First-principles data

| compound | case | theory | remark | reactant-complex free energy at 25 °C, referenced to the free reactants [kJ/mol] | ΔG‡ of the first step (H transfer) measured from the separated reactants at 25 °C [kJ/mol] | ΔG(intermediate) vs. separated reactants (bond intact, no new ligand on the metal except H2O, 25 °C) [kJ/mol] | Gibbs free energy change from the separated reactants to the product complex at 25 °C [kJ/mol] |
|---|---|---|---|---|---|---|---|
| H$_3$O⁺-mediated Ga–As bond hydrolysis in GaCl$_2$(H$_2$O)–AsH$_2$ (GaAs cluster model) in aqueous solution | 3 extra explicit H2O, [etchant] = 1 M, hydrolysis pathway | LC-ωPBE-D3(BJ)/SMD//B3LYP-D4 | this method missed its lab check; includes the metal's uptake of water; the metal may hold too few waters | 26.5 | 51.1 | 13.1 | 11.8 |